Formula  Case  Theory  Remark  Reaction barrier referenced to the separately adsorbed reactants [eV]
the reaction Rh(acac)(cod)* + O* → Rh(cyclo[CCH2CH2CHCHCH2CH2CH])(acac)* + OH* on Rh(211) precovered with 7.9 O per nm²  1.78 nm² cell, acac: acetylacetonate, cod: 1,5-cyclooctadiene  r2SCAN+rVV10//rev-vdW-DF2  the same calculation in rev-vdW-DF2 missed its lab check on clean surfaces' barriers; the surface itself rearranges; the layer rearranges into a higher form than its reference, and a lower one may exist; the barrier may be too high, as the path starts above the reactants' lowest state; the slab's lower magnetic state isn't used  2.07
elementary step SiH4* + Cl* ⟶ SiH3* + HCl* on Cl-precovered Mo(321) at 7.2 Cl per nm²  lateral cell area: 1.11 nm²  r2SCAN+rVV10//rev-vdW-DF2  the same calculation in rev-vdW-DF2 missed its lab check on clean surfaces' barriers; an adsorbed state may be short-lived; it may split as it lands; the barrier may be far too high, as the path may not begin at the reactant's lowest pose; the layer rearranges into a higher form than its reference, and a lower one may exist; the path's real top is probably higher; a lower path, on which other bonds change too, may exist; only an estimate, as no saddle converged  3.22
the reaction HfCpCl3* + SiCl3* → HfCpCl2* + SiCl4* on Si-terminated HfSi(210) (axes b < c < a)  -  r2SCAN+rVV10//rev-vdW-DF2  the same calculation in rev-vdW-DF2 missed its lab check; the top lies below the separated reactants or products  1.43
the reaction Ru(CO)5* + O* → Ru(CO)4* + CO2* on Ru(0001) precovered with 5.0 O per nm²  1.59 nm² cell  rev-vdW-DF2  this method missed its lab check on clean surfaces' barriers; a ligand is bound by another atom than usual; an adsorbed state may be short-lived; the barrier may be far too high, as the path may not begin at the reactant's lowest pose  2.33
reaction Ir(EtCp)(cod)* + H* → Ir(cod)* + EtCpH* on Ir(211) precovered with 5.5 H per nm²  1.82 nm² cell, EtCpH: 1-ethylcyclopentadiene, cod: 1,5-cyclooctadiene  RPBE//rev-vdW-DF2  an adsorbate's ring lies on the surface, and has nearly left its metal; the barrier may be far too high, as the path may not begin at the reactant's lowest pose; the barrier may be too low, as DFT didn't follow the whole path; only an estimate, as no saddle converged  1.32
reaction CuCl* + H* → Cu* + HCl* on Al/Cu-terminated θ-CuAl2(101)  -  RPBE//rev-vdW-DF2  the saddle is only one stage's, and another may be higher; DFT didn't follow the whole path  1.50
the reaction Al(CH3CH(CH2)CH3)3Cl* + Ni(tmeda)Cl* → Ni(CH3CH(CH2)CH3)(tmeda)Cl* + Al(CH3CH(CH2)CH3)2Cl* on Al-terminated NiAl(100)  tmeda: tetramethylethylenediamine  RPBE//rev-vdW-DF2  close to its periodic image, so may depend on the cell's size; only an estimate, as no saddle converged  3.48
the reaction Al(CH3)3Cl* + WO2Cl* → Al(CH3)2Cl* + WO2(CH3)Cl* on W(110)  -  optB88-vdW//rev-vdW-DF2  the same calculation in rev-vdW-DF2 missed its lab check; a bond is so stretched that an adsorbate may be little more than its pieces; only an estimate, as no saddle converged  1.07
the reaction Zr(CH3O)(MeCp)2(CH3)* + H* → Zr(CH3O)(MeCp)2* + CH4* on Al-terminated D023-ZrAl3(110)  -  r2SCAN+rVV10//rev-vdW-DF2  the same calculation in rev-vdW-DF2 missed its lab check  0.71
the reaction Al(CH3)2ClF* + RuF4* → Ru(CH3)F4* + Al(CH3)ClF* on Al/Ru-terminated RuAl(110)  -  optB88-vdW//rev-vdW-DF2  the same calculation in rev-vdW-DF2 missed its lab check; an adsorbate has partly split; only an estimate, as no saddle converged; further bonds break past the saddle  1.09
reaction of adsorbed ZrBr4 with adsorbed SiI3 to adsorbed ZrBr3 and adsorbed SiBrI3 on Si-terminated ZrSi2(021) (axes c < a < b)  -  r2SCAN+rVV10//rev-vdW-DF2  the same calculation in rev-vdW-DF2 missed its lab check; only an estimate, as no saddle converged; the top lies below the separated reactants or products  0.15
surface reaction CH3C(O)O* + O* ⟶ CH2C(O)O* + OH* on the Pt(111) slab  -  rev-vdW-DF2  this method missed its lab check  1.82
adsorbed MoCl5 reacting with adsorbed Si to give adsorbed MoCl4 plus adsorbed SiCl on the Si-terminated (110) surface of Mo3Si precovered with 8.9 Si per nm²  lateral cell area: 1.35 nm²  r2SCAN+rVV10//rev-vdW-DF2  the same calculation in rev-vdW-DF2 missed its lab check on clean surfaces' barriers; it may split as it lands  0.91
the reaction NH3* + F* → NH2* + HF* on Si/Ti-terminated C54-TiSi2(131) (axes a < b < c)  -  RPBE//rev-vdW-DF2  -  1.88
reaction Ni(acac)2* + H* → Ni(acac)* + Hacac* on Al-terminated Ni2Al3(10-11)  Hacac: acetylacetone (enol), acac: acetylacetonate  r2SCAN+rVV10//rev-vdW-DF2  the same calculation in rev-vdW-DF2 missed its lab check; a much lower path may exist; only an estimate, as no saddle converged  3.43
the reaction Hf(N(CH3)2)2Cp(NH)* + H* → Hf(N(CH3)2)Cp(NH)* + HN(CH3)2* on Hf/N-terminated HfN(100)  -  r2SCAN+rVV10//rev-vdW-DF2  the same calculation in rev-vdW-DF2 missed its lab check; the barrier may be far too high, as the path may not begin at the reactant's lowest pose  2.13
surface step AlH(CH3)2Cl* + TiCl3* → Ti(CH3)Cl3* + AlH(CH3)Cl* on the aluminum-terminated (110) face of Al3Ti  -  rev-vdW-DF2  this method missed its lab check; a lower path, on which other bonds change too, may exist  0.82
reaction Ti(CH3)2Cp2* + H* → Ti(CH3)2(Cp)* + CpH* on Si/Ti-terminated Ti5Si3(0001)  -  optB88-vdW//rev-vdW-DF2  the same calculation in rev-vdW-DF2 missed its lab check; the program warned about an electronic state; a much lower path may exist; only an estimate, as no saddle converged  1.96